Simulation summary

We ran r²SCAN on r²SCAN+rVV10 geometries on a C atom (in C10H29N4Ta; bonded to 3 H and C; one of 3 alike) of reacted Ta(NtBu)(NMe2)3 (turned into C10H29N4Ta (with H2 from the slab, on O)) on hydroxylated α-cristobalite SiO2(101) (single silanols, 4.9 OH/nm²) (0.61 nm⁻² coverage) (remark: other products may be lower) and found that its ground-state q_Bader(C) is -0.02 e, its q_Bader(C) with the core hole (hole charge included) is -1.08 e, its gain in QTAIM electron population of the adsorbate due to the core hole (exaggerates the charge transfer) is 0.07 and its spread of initial-state C 1s binding-energy shifts over like sites (maximum minus minimum) is 0.23 eV. When a C atom (in CF; bonded to F, and to 2 Si and Ni of the surface) of reacted CF2 (split into CF (on Ni and Si) and F (on Si)) on bare NiSi(010), in the setting Pnma, whose b is the shortest axis (coverage 0.89 per nm²) is calculated with r²SCAN on r²SCAN+rVV10 geometries (remark: the thin slab distorts; the surface is metastable, as it has a lower form; other products may be lower), the ground-state q_Bader(C) is -0.86 e, the q_Bader(C) with the core hole (hole charge included) is -1.06 e and the gain in QTAIM electron population of the adsorbate due to the core hole (exaggerates the charge transfer) is 0.94. When a C atom (in C8H25HfN4; bonded to 3 H and N; C-N 1.45 Å; one of 6 alike) of reacted Hf(NMe2)4 (turned into C8H25HfN4 (with H from the slab, on Hf and O)) on monoclinic HfO2(001) hydroxylated to 7.6 bridged OH groups/nm² (0.95 nm⁻² coverage) is calculated with r²SCAN on r²SCAN+rVV10 geometries (remark: other products may be lower), the ground-state q_Bader(C) is 0.40 e, the q_Bader(C) with the core hole (hole charge included) is -0.74 e, the gain in QTAIM electron population of the adsorbate due to the core hole (exaggerates the charge transfer) is 0.14 and the spread of initial-state C 1s binding-energy shifts over like sites (maximum minus minimum) is 0.40 eV. When a C atom (bonded to H and 2 C; one of 5 alike) of intact adsorbed MgCp2 on bare α-Al2O3 (0001) substrate (0.73 nm⁻² coverage) is calculated with r²SCAN on r²SCAN+rVV10 geometries (remark: partly dissociated, with a bond stretched by over 18%), the ground-state q_Bader(C) is -0.06 e, the q_Bader(C) with the core hole (hole charge included) is -1.22 e, the gain in QTAIM electron population of the adsorbate due to the core hole (exaggerates the charge transfer) is 0.11 and the spread of initial-state C 1s binding-energy shifts over like sites (maximum minus minimum) is 0.48 eV.